Ir(acac)3 on the O-covered Ir(111) surface (O coverage 5.0 nm⁻²), 1.61 nm² cell, acac: acetylacetonate by rev-vdW-DF2 (remark: this method missed its lab check on clean surfaces) → E_ads (negative if bound) -1.65 eV, weakening of adsorption relative to the clean surface (positive if weaker) 0.57 eV
hydroxylated m-ZrO2(-111) slab carrying 4.5 bridging OH per nm², reaction [C6H5N]H* + HfCl4 → [C6H5N]HfCl3* + HCl at a full inhibitor layer of aniline (bound by aniline + OH* → C6H6N* + H2O; 2.3 per nm²), 1.33 nm² of surface per supercell by HSE06-D3(BJ)//r2SCAN+rVV10 (remark: not checked against measurements) → ΔE, separated reactants → separated products -1.27 eV
interstitial O at the (112)[1-10] symmetric tilt grain boundary in θ-CuAl2, area per solute atom of 0.83 nm² by r2SCAN meta-GGA (remark: not checked against measurements; the fracture surfaces are metastable) → change in ideal work of separation per segregant atom, Rice-Wang thermodynamic model, segregant remaining at its as-fractured site (negative if embrittling) 0.12 eV, ΔW_sep per unit area, no solute redistribution after cleavage 0.02 J/m^2, E_seg^FS of an interstitial solute from bulk CuAl2, solute kept at its as-cleaved position (negative = bound) -0.08 eV
gas-phase reaction Ir(allyl)(cod) → Ir(allyl) + cod, cod: 1,5-cyclooctadiene by CCSD(T)//PBE0-D3(BJ) (remark: not checked against measurements) → bond dissociation energy at 298 K (as an enthalpy) 378.0 kJ/mol